Computed values

Compound, System, Functional, Remark, Result
amorphous SiO2 with 4.1 OH per nm², "band of the O-H stretch of OH bonded to Hf (the lower in wavenumber of 2 such; one mode per cell) at the reacting site after the step O-H* + O-Hf(OH)3* → (O)2Hf(OH)2* + H2O (earlier: HfCl4 binds at O-H and loses Cl as HCl, then H2O replaces the grafted group's Cl with OH, releasing HCl (three times)), 1.5 nm² cell", PBEsol, "not checked against measurements; one small patch, and a learned potential made the glass; the product may have lower forms", IR band intensity per simulation cell (electric field along the surface normal) 5.8 km/mol
Si(001)(2×1)-H, "band of the Ge-B stretch of BH2 bonded to Ge and Si (mixed with the twist of BH2 bonded to Ge and Si; one mode per cell) at the reacting site after the step BH3(g) + H* → BH2* + H2(g) (at a surface Ge atom next to Si), 2.4 nm² surface cell", PBEsol, "not checked against measurements; the product may have lower forms; rough, from few k-points", "infrared intensity per cell, sum of the two in-plane polarizations 290 km/mol"
Ir(111) with fcc-site O at one-quarter-monolayer coverage in a (2×2) arrangement, "band of the C-H stretch of CH2 bonded to two C (the highest in wavenumber of 3 such; 2 modes per cell) at the reacting site after the step Ru(EtCp)2 → C14H17Ru* + H* (Ru(EtCp)2 dissociates at a C-H bond of an ethyl's CH3), 1.0 nm² surface cell", r2SCAN+rVV10, not checked against measurements; the product may have lower forms, IR band intensity per simulation cell (electric field along the surface normal) 0.0 km/mol
a-InGaZnO₄ with 6.9 surface OH sites per nm², "band of the umbrella of CH3 bonded to C (3 modes per cell) at the reacting site before the step O-H* + O-SiH2(NHtBu)* → (O)2SiH2* + tBuNH2 (earlier: SiH2(NHtBu)2 binds at O-H and loses NHtBu as tBuNH2), 1.2 nm² surface cell", rev-vdW-DF2, "not checked against measurements; one small patch, and a learned potential made the glass", IR band intensity per simulation cell (electric field along the surface normal) 11 km/mol
bare α-Al₂O₃(0001) slab, "band of the antisymmetric Si-C stretch of CH3 bonded to Si (mixed with the rock of CH3 bonded to Si; 2 modes per cell) at the reacting site after the step SiMe3(NMe2) → SiMe3* + NMe2*, 1.4 nm² surface cell", PBEsol, "not checked against measurements; other bonds also changed, which the equation doesn't show; the product may have lower forms; rough, from few k-points", "infrared intensity per cell, sum of the two in-plane polarizations 27 km/mol"
a-HfO₂ with 6.7 surface OH sites per nm², "band of the bend of OH bonded to two Hf (mixed with the antisymmetric Hf-O stretch of O bonded to two Hf; the 4th highest in wavenumber of 6 such; 5 modes per cell) at the reacting site before the step O-H* + O-HfCl3* → (O)2HfCl2* + HCl (earlier: HfCl4 binds at O-H and loses Cl as HCl), 1.2 nm² surface cell", rev-vdW-DF2, "not checked against measurements; one small patch, and a learned potential made the glass", IR band intensity per simulation cell (electric field along the surface normal) 120 km/mol
β-Si3N4(0001) with 6.0 NH2 and 6.0 NH per nm², "band of the Si-C stretch of CH3 bonded to Si (mixed with the skeletal bend at Si bonded to C and three N; symmetric Si-N stretch of NH bonded to two Si; the higher in wavenumber of 2 such; one mode per cell) at the reacting site after the step N-H* + SiMe2(NMe2)2 → N-SiMe(NMe2)2* + CH4, 1.5 nm² cell", r2SCAN+rVV10, not checked against measurements; the product may have lower forms, IR band intensity per simulation cell (electric field along the surface normal) 0.9 km/mol
Ge(100)-(2×1):H with one H bonded to each Ge of every dimer, "band of the Ge-H stretch of GeH bonded to three Ge (one mode per cell) at the reacting site after the step Ge-H* + HfCl4 → Ge-HfCl3* + HCl, 1.3 nm² surface cell", rev-vdW-DF2, not checked against measurements; the product may have lower forms, IR band intensity per simulation cell (electric field along the surface normal) 14 km/mol
"Mo(110) with O occupying threefold hollows at half-monolayer coverage, (2×1)", "band of the symmetric Mo-N stretch of NH bonded to two Mo and N (mixed with the skeletal bend at NH bonded to two Mo and N; one mode per cell) at the reacting site after the step N2H4 → NHNH2* + H* (N2H4 dissociates at a bond to H), 1.1 nm² surface cell", PBEsol, not checked against measurements; the product may have lower forms, IR band intensity per simulation cell (electric field along the surface normal) 0.4 km/mol
clean Ru(0001), "band of the W-F stretch of F bonded to Ru and W (mixed with the skeletal bend at W bonded to five F and three Ru; the lower in wavenumber of 2 such; one mode per cell) at the reacting site after the step WF6 → WF5* + F*, 1.0 nm² surface cell", rev-vdW-DF2, not checked against measurements; the product may have lower forms, IR band intensity per simulation cell (electric field along the surface normal) 0.0 km/mol
"Si0.5Ge0.5(100)-(2×1), with one H on each dimer atom", "band of the bend of GeH bonded to three Si (2 modes per cell) at the reacting site after the step Si-H* + Hf(NEtMe)4 → Si-Hf(NEtMe)3* + HNEtMe, 1.2 nm² cell", r2SCAN+rVV10, not checked against measurements; one random arrangement of the alloy; the product may have lower forms, IR band intensity per simulation cell (electric field along the surface normal) 0.5 km/mol
clean Rh(111), "band of the symmetric N-C stretch of CH3 bonded to N (one mode per cell) at the reacting site after the step SiMe3(NMe2) → SiMe3* + NMe2*, 1.0 nm² surface cell", rev-vdW-DF2, not checked against measurements; the product may have lower forms, IR band intensity per simulation cell (electric field along the surface normal) 3.4 km/mol
AlN(10-10) with NH₂ and H coadsorbed one per site on all first-layer Al and N atoms respectively, "band of the rock of NH2 bonded to Al (mixed with the Al-N stretch of NH2 bonded to Al; 2 modes per cell) at the reacting site after the step N-H* + MoO2Cl2 → N-MoO2Cl* + HCl, 0.9 nm² surface cell", PBEsol, "not checked against measurements; the product may have lower forms; rough, from few k-points", "infrared intensity per cell, sum of the two in-plane polarizations 220 km/mol"
"hydroxylated MgO(111), with 13.1 bridging OH per nm²", "band of the C-H stretch of CH3 bonded to N (mixed with the antisymmetric C-H stretch of CH3 bonded to N; the 2nd highest in wavenumber of 3 such; 5 modes per cell) at the reacting site after the step O-H* + Hf(NMe2)4 → O-Hf(NMe2)3* + HNMe2, 0.9 nm² cell", PBEsol, not checked against measurements; the product may have lower forms, IR band intensity per simulation cell (electric field along the surface normal) 160 km/mol